Simulation summary

Na2CaHfTe4 in P2/m, #10; r2SCAN meta-GGA; density: 5.26 g cm⁻³; energy relative to competing phases: 29 meV per atom; cohesive energy (E_coh): 3.74 eV per atom
CeUSb2 in P-3m1; r2SCAN meta-GGA; density: 7.65 g cm⁻³; energy relative to competing phases: 141 meV per atom; cohesive energy (E_coh): 4.57 eV per atom; density of states at the Fermi level: 0.32 per eV per atom